According to PBE, the (11-20) face of delafossite CuYO2 (R-3m) (thickness t = 3.5 Å) has an electron affinity of 2.43 eV. According to r²SCAN, the (10-10) face of Sn3PtTe8 (P-3m1) (thickness t = 3.7 Å) has an electron affinity of 4.63 eV. At the PBEsol level, a sheet of Sb4SSe2Te3 (remark: doubtful) shows an ionization potential of 4.86 eV. According to PBEsol, substitutional C on the N site (CN) in delta-tungsten mononitride (1 out of 18) has a density of states within about 0.4 eV of the Fermi level of 0.483 states/eV per atom. At the RPBE level, a neutral Si monovacancy (VSi) (site 3 of 5) in Si5C (C2/m) (24-atom host supercell) shows a density of states within about 0.4 eV of the Fermi level of 0.212 states/eV per atom. At the PBEsol+D3 level, the (11-20) face of InGaAlAs3 (P3m1) (thickness t = 4.1 Å) (remark: doubtful: it includes the strain energy of another functional's geometry) shows a surface energy of 0.68 J/m2. According to PBE, defect chalcopyrite cadmium indium selenide has a highest zone-centre vibration of the computed cell of 201.0 cm⁻¹. At the PBEsol level, the (1 0 0) face of γ′-Cu3Al (thickness t = 6.3 Å) shows a density of states within about 0.2 eV of the Fermi level of 0.419 states/eV per atom. At the PBE level, HfZrAl2N4 (P2/m) shows a theoretical band gap of 0.00 eV. At the PBE0@PBE level, wurtzite gallium nitride shows a theoretical band gap of 3.86 eV. In the lab, it shows a band gap of 3.36 eV (300 K, direct). At the PBE level, the (100) surface of beta-Ga2O3 (C2/m) (17.9 Å film) shows a theoretical band gap of 2.28 eV. Experimentally, bulk Ga2O3 (β, C2/m) has an optical gap of 4.7 eV (single crystal, (100) face, UV transmission). According to r²SCAN, a two-dimensional crystal of 4Hb-tantalum diselenide (2L) (remark: doubtful) has a work function of 5.54 eV. According to PBEsol, Sn2GeSi (R3m) has a lowest optical phonon at the zone centre (negative if imaginary) of 43.04 cm⁻¹. At the PBEsol+D3 level, the (100) surface of Ga3PAs2 (I-4m2) (5.9 Å film) shows an electron affinity of 4.94 eV. According to PBEsol, the (1 0 0) face of laurionite-type HPbOBr (thickness t = 7.3 Å) has a theoretical band gap of 2.85 eV. At the WC level, substitutional In on the Hf site (InHf) in HZO (HfZrO4) (Pban) (1 out of 4) (remark: doubtful: it includes the strain energy of another functional's geometry) shows a substitution energy of 8.06 eV. According to PBE, a neutral O monovacancy (VO) (4-fold site) in Hf3TiO8 (I-42m) (relative to the pure elements, supercell of 24 atoms) (remark: doubtful: it includes the strain energy of another functional's geometry) has a formation energy of 5.55 eV. According to rigid-ion Morse (force field), the (1 0 1) face of Ba3Sc2O6 (I4/mmm) (thickness t = 12.1 Å) has a surface energy of 0.88 J/m2. According to LAK, Si6GeC2Sn3 (Cm) (remark: doubtful: it includes the strain energy of another functional's geometry) has a formation energy of 0.50 eV/atom. According to PBEsol, the (0 1 0) face of IrBi2 (P2_1/c) (thickness t = 10.2 Å) has a surface energy of 0.91 J/m2. According to PBE, BaCaZr2O6 (Imm2) has a formation energy of -3.24 eV/atom. According to LDA, the (1 0 0) face of Si2CGe (Pmn2_1) (thickness t = 8.5 Å) has an ionization potential of 4.86 eV. According to PET-MAD-S 1.6 (machine-learned potential), GeSi4C (Cm) has a bulk modulus of 109 GPa. According to LDA, the (1 0 0) face of Sc2InAl2N5 (C2/m) (thickness t = 17.6 Å) has an electron affinity of 3.82 eV.